Zn2SeS [P-4m2], at 300 K by r²SCAN => lattice thermal conductivity κL 19 W/(m·K), lattice thermal conductivity without isotope scattering 20 W/(m·K), lattice thermal conductivity of a polycrystal with 100 nm grains 7.2 W/(m·K), lattice thermal diffusivity αL 11 mm²/s, heat capacity at constant volume (Cv) 1.82 MJ/(m³ K), heat-capacity-weighted anharmonic linewidth-to-frequency ratio in percent 1.4
AuInO2 [R-3m], 600 K by r²SCAN => lattice thermal conductivity κL 10 W/(m·K), lattice thermal conductivity without isotope scattering 10 W/(m·K), lattice thermal conductivity of a polycrystal with 100 nm grains 7.0 W/(m·K), lattice thermal diffusivity αL 3.9 mm²/s, heat capacity at constant volume (Cv) 2.65 MJ/(m³ K), heat-capacity-weighted anharmonic linewidth-to-frequency ratio in percent 2.7
Sr2CuFeO3S [P4/nmm], 300 K by r²SCAN => κL,a 3.0 W/(m·K), lattice contribution to the b-axis thermal conductivity 3.0 W/(m·K), LTC along the c-axis 1.4 W/(m·K)
Ba4RhSbO8 [Cmmm], 300 K by r²SCAN => lattice thermal conductivity κL 3.8 W/(m·K), lattice thermal conductivity without isotope scattering 3.8 W/(m·K), lattice thermal conductivity of a polycrystal with 100 nm grains 2.7 W/(m·K), lattice thermal diffusivity αL 1.7 mm²/s, heat capacity at constant volume (Cv) 2.22 MJ/(m³ K), heat-capacity-weighted anharmonic linewidth-to-frequency ratio in percent 3.4
Ca4NF5 [Immm], at 300 K by r²SCAN => lattice thermal conductivity κL 4.6 W/(m·K), lattice thermal conductivity without isotope scattering 4.6 W/(m·K), lattice thermal conductivity of a polycrystal with 100 nm grains 3.8 W/(m·K), lattice thermal diffusivity αL 1.9 mm²/s, heat capacity at constant volume (Cv) 2.42 MJ/(m³ K), heat-capacity-weighted anharmonic linewidth-to-frequency ratio in percent 2.6
CrMoSe4 [P-6m2], 600 K by r2SCAN+rVV10 (remark: metallic, and in good metals electrons carry most of the heat; the lattice part leaves out scattering by electrons, so may be too high) => κL,a 19 W/(m·K), lattice contribution to the b-axis thermal conductivity 19 W/(m·K), LTC along the c-axis 0.52 W/(m·K)
RbAgSe4 [P2_12_12_1], 300 K by r2SCAN+rVV10 => κL,a 0.51 W/(m·K), lattice contribution to the b-axis thermal conductivity 0.33 W/(m·K), LTC along the c-axis 0.35 W/(m·K)
double perovskite Tb2NiMnO6, 300 K by r2SCAN+U => κL,a 7.1 W/(m·K), lattice contribution to the b-axis thermal conductivity 6.9 W/(m·K), LTC along the c-axis 7.5 W/(m·K)